Computed values

Li3PTeSe3 in Cm by r2SCAN meta-GGA -> minimum optical phonon frequency ω_min at the Γ point (imaginary modes negative) 47.48 cm⁻¹